First-principles data

* Au3Li3Mn2 [Pmmm, orthorhombic]: LDA (remark: not the ground state) calculated band gap 0.00 eV
* HfTaC2 [R-3m]: r²SCAN density of states within about 0.2 eV of the Fermi level 0.268 states/eV per atom, mean Fermi velocity 7.816 10⁵ m/s